optB88-vdW//rev-vdW-DF2 gives the fragmentation of surface-bound SiI<sub>3</sub>N(CH<sub>3</sub>)<sub>2</sub> into N(CH<sub>3</sub>)<sub>2</sub> and SiI<sub>3</sub> adsorbates on ZrSi<sub>2</sub>(021) (Si as the terminating layer, unit cell edges c < a < b) (remark: not checked against measurements) a reaction energy (each species adsorbed separately) of -1.30 eV.
rev-vdW-DF2//r2SCAN+rVV10 gives the reaction N-H* + GeCl4 → N-GeCl3* + HCl on amorphous Si<sub>2</sub>N<sub>2</sub>O surface terminated with 1.7 NH<sub>2</sub>, 3.4 OH and 3.4 NH groups per nm² (1.18 nm² cell) (remark: not checked against measurements; its edge-sharing tetrahedra may be unusually reactive; one patch of a glass that a learned potential made; the slab has a lower form) a reaction energy (from the separated reactants to the adsorbed products) of -0.28 eV, a reaction energy (from the separated reactants to the separated products) of 0.11 eV and a desorption energy of the gaseous product of 0.39 eV.
RPBE//rev-vdW-DF2 predicts that the reaction H2O* + Cl* → HCl* + OH* on Rh(111) (remark: not checked against measurements) has a reaction energy (each species adsorbed separately) of 1.52 eV.
optB88-vdW//rev-vdW-DF2 predicts that the dissociation of Al(CH<sub>3</sub>CH(CH<sub>2</sub>)CH<sub>3</sub>)Br<sub>2</sub>* into Al(CH<sub>3</sub>CH(CH<sub>2</sub>)CH<sub>3</sub>)Br* and Br* on Al-terminated γ-TiAl(110) (remark: this method puts whole depositions too far uphill) has a reaction energy (each species adsorbed separately) of 0.13 eV.
rev-vdW-DF2 predicts that the H-transfer step from adsorbed CH<sub>3</sub>C(CH<sub>3</sub>)N to the Mo(111) surface, CH<sub>3</sub>C(CH<sub>3</sub>)N* → CH<sub>3</sub>C(CH<sub>2</sub>)N* + H* (remark: not checked against measurements) has a reaction energy (each species adsorbed separately) of -0.51 eV.
ωB97M-V//r2SCAN+rVV10 predicts that the reaction O-H* + MoO2Cl2 → O-MoO2Cl* + HCl at a full inhibitor layer of bis(dimethylamino)dimethylsilane (bound by SiMe2(NMe2)2 + 2 H* → SiC4H13N* + C2H7N; 2.0 per nm²), less one molecule per cell, on amorphous WO3 with 4.1 OH per nm² (a model of tungsten's native oxide) (1.46 nm² cell) (remark: not checked against measurements; one patch of a glass that a learned potential made) has a reaction energy (from the separated reactants to the adsorbed products) of -0.98 eV and a reaction energy (from the separated reactants to the separated products) of -0.54 eV.
RPBE//rev-vdW-DF2 predicts that the reaction CH2OH* → CH2* + OH* on Ni-terminated δ-Ni2Si(100) (axes b < a < c) (remark: not checked against measurements) has a reaction energy (each species adsorbed separately) of -0.67 eV.
RPBE//r2SCAN+rVV10 predicts that the reaction Hf(MeCp)2Me(OMe) → Hf(MeCp)2(OMe)* + Me* (Hf(MeCp)2Me(OMe) = methoxo(methyl)bis(methylcyclopentadienyl)hafnium) on clean (100) surface of TiN (1.16 nm² cell) (remark: not checked against measurements) has a reaction energy (from the separated reactants to the adsorbed products) of 1.57 eV.
r2SCAN+rVV10 gives the reaction Mo(MeCp)(CO)2(NO) → O* + C8H7MoNO2* (Mo(MeCp)(CO)2(NO) = dicarbonyl(methylcyclopentadienyl)(nitrosyl)molybdenum) on bare C54-TiSi2(001) (1.57 nm² cell) (remark: not checked against measurements; other bonds change too; the slab has a lower form) a reaction energy (from the separated reactants to the adsorbed products, with the surface annealed) of -7.33 eV.
HSE06-D3(BJ)//r2SCAN+rVV10 gives the etch step (*Si)2SiH2 + H(g) → (*Si)SiH3 + *Si• (H• breaking the Si-Si back bond; once the site has reacted with 1 H2) on Si(111) with one H on each top Si atom (1.15 nm² cell) (remark: not checked against measurements) a reaction energy (from the separated reactants to the product) of -1.20 eV.
PBE0-D3(BJ) on r2SCAN+rVV10 geometries gives the reaction Ca-O + H2O → Ca-OH + H-O of one molecule with one Ca-O bond in CaMgSi<sub>2</sub>O<sub>6</sub> in the amorphous state (mean over 3 typical bonds) (remark: the same calculation in r2SCAN+rVV10 missed its lab check on reaction energies; a learned potential made the glass; the search is unsure in glasses with a metal; many such bonds gave no path; at some sites the attacked bond doesn't fully break) a reaction energy (from the free gas and the empty glass, negative if favourable) of 0.52 eV.
HSE06-D3(BJ)//r2SCAN+rVV10 predicts that the reaction Cl* + H* → HCl(g) (recombinative desorption) at the two atoms of one dimer (Si-Cl and Si-H) on otherwise H-covered Si0.75Ge0.25(001)-2×1, strained to the lattice of Si (−1.0%) (2.36 nm² cell) (remark: not checked against measurements; one random arrangement of the alloy) has a reaction energy (to the separated products) of 2.98 eV, a reaction energy (to the adsorbed products, before desorption) of 2.70 eV and a desorption energy of the gaseous product of 0.29 eV.
HSE06-D3(BJ)//r2SCAN+rVV10 predicts that the ligand transfer F* + SiCl2(CH3)2 → Cl* + SiFCl(CH3)2, which hands Cl to a top Hf atom (originally bonded to 5 F and 3 O) on fluorinated monoclinic HfO2(-111), with 18.3 F per nm² (1.31 nm² cell) (remark: not checked against measurements; the ligand ends on another atom; the starting site has a lower form; the surface is metastable, as it has a lower form) has a reaction energy (from the separated reactants to the separated products) of -0.12 eV.
optB88-vdW//r2SCAN+rVV10 predicts that the reaction O-H* + HfCl4 → O-HfCl3* + HCl at a full inhibitor layer of (dimethylamino)trimethylsilane (bound by SiMe3(NMe2) + H* → SiC3H9* + C2H7N; 2.0 per nm²), less one molecule per cell, on OH/NH-covered β-Si<sub>3</sub>N<sub>4</sub>(0001), with 6.0 OH nm⁻² and 6.0 NH nm⁻² (1.50 nm² cell) (remark: not checked against measurements; the slab has a lower form) has a reaction energy (from the separated reactants to the separated products) of -0.41 eV.
PBE0-D3(BJ) on r2SCAN+rVV10 geometries predicts that the reaction Si-C + HF → Si-F + H-C of one molecule with one Si-C bond in non-crystalline SiCN hydrogenated to 21 at.% H (cell formula Si<sub>46</sub>N<sub>32</sub>C<sub>26</sub>H<sub>28</sub>) (at one 1.91 Å bond picked as typical, with the attacked Si bonded to 2 N and 2 C, and the leaving C to 4 Si at angles of 98°, 118° and 137° to the bond) (remark: the same calculation in r2SCAN+rVV10 missed its lab check on reaction energies; the glass is a bond-switching model; other bonds change too; this glass's gap and easiest reactions may be those of defects) has a reaction energy (from the free gas and the empty glass, negative if favourable) of -0.31 eV.
HSE06-D3(BJ)//r2SCAN+rVV10 with a CCSD(T) cluster correction predicts that the reaction SiH2Cl* + H* → SiH2* + HCl(g) (elimination from an adsorbed fragment; the group's Cl leaves with the other site's H, and its Si atom bonds to that site) at two neighbouring top atoms (C-SiH2Cl and C-H) on 4H-SiC(000-1) passivated with hydrogen except at the sites involved (0.98 nm² cell) (remark: not checked against measurements) has a reaction energy (to the separated products) of 2.93 eV, a reaction energy (to the adsorbed products, before desorption) of 2.66 eV and a desorption energy of the gaseous product of 0.28 eV.
r2SCAN+rVV10 predicts that the reaction Me* → CH2* + H* (ligand's decomposition on a metal; following CH4 → Me* + H) on clean Ru(0001) (1.01 nm² cell) (remark: not checked against measurements) has a reaction energy of -0.21 eV.
r2SCAN+rVV10//rev-vdW-DF2 predicts that the formation of Ir* and F* from IrF* on the Ir(111) surface with O preadsorbed at an areal density of 7.8 nm⁻² (1.03 nm² cell) (remark: this method puts whole depositions too far uphill) has a reaction energy (each species adsorbed separately) of 0.27 eV.
r2SCAN+rVV10//rev-vdW-DF2 gives the formation of AlH<sub>2</sub>* and N(CH<sub>3</sub>)<sub>2</sub>* from AlH<sub>2</sub>(N(CH<sub>3</sub>)<sub>2</sub>)* on the (110)-oriented W surface (remark: this method puts whole depositions too far uphill) a reaction energy (each species adsorbed separately) of 0.04 eV.
RPBE//rev-vdW-DF2 gives SiBr<sub>2</sub>N(CH<sub>3</sub>)<sub>2</sub>* dissociation into N(CH<sub>3</sub>)<sub>2</sub>* + SiBr<sub>2</sub>* on the silicon-terminated (210) surface of TiSi (b < c < a setting) (remark: not checked against measurements) a reaction energy (each species adsorbed separately) of 0.42 eV.
RPBE//rev-vdW-DF2 gives the H-transfer step from adsorbed CH<sub>3</sub>N(CH<sub>2</sub>)NH<sub>2</sub> to the Ni(111) surface, CH<sub>3</sub>N(CH<sub>2</sub>)NH<sub>2</sub>* → CH<sub>3</sub>N(CH)NH<sub>2</sub>* + H* (remark: not checked against measurements) a reaction energy (each species adsorbed separately) of -0.24 eV.
optB88-vdW//r2SCAN+rVV10 predicts that the reaction C4H10O3P* + H2O → BuPO3H2 + OH* at a full inhibitor layer of butylphosphonic acid (bound by BuPO3H2 + OH* → PC4H10O3* + H2O; 4.5 per nm²) on hydroxylated m-ZrO<sub>2</sub>(-111) surface (4.5 bridging OH/nm²) (1.33 nm² cell) (remark: r2SCAN+rVV10 missed its lab check on layers' densities and losses; other bonds change too; the reference surface relaxed to a lower form) has a reaction energy (from the separated reactants to the separated products) of 1.95 eV and a desorption energy of the gaseous product of 1.62 eV.
rev-vdW-DF2//r2SCAN+rVV10 gives the reaction aniline → NHPh* + H* (by N-H scission) on clean Pt(111) (1.07 nm² cell) (remark: not checked against measurements; its electronic state is in doubt) a reaction energy (from the separated reactants to the adsorbed products) of -1.47 eV.
r2SCAN+rVV10//rev-vdW-DF2 gives the reaction TaCp(CO)* → Ta(CO)* + (Cp)* on N-terminated ε-TaN(10-11) (remark: this method puts whole depositions too far uphill) a reaction energy (each species adsorbed separately) of 1.20 eV.